Simulation summary

DFT (PBEsol) run on trigonal Ga6PAs2Sb3 (P3m1), neutral O interstitial (O_i), 48-atom supercell, referenced to the pure elements finished: E_form = -1.31 eV